DFT results

HSE06 gives a Si vacancy near the interface of SiO2 on 4H-SiC(11-20) (on the 4H-SiC side, 5.3 Å from interface 2, site with 4 C nearest neighbors) (remark: one site in one model; this method missed its lab check) a transition level above valence band of 4H-SiC (-1/-2) of 2.39 eV, a transition level below conduction band of 4H-SiC (-1/-2) of 0.75 eV, a transition level above valence band of amorphous SiO2 (-1/-2) of 4.52 eV, a transition level below conduction band of amorphous SiO2 (-1/-2) of 2.96 eV, a transition level above valence band of 4H-SiC (-2/-3) of 2.85 eV and a transition level below conduction band of 4H-SiC (-2/-3) of 0.28 eV.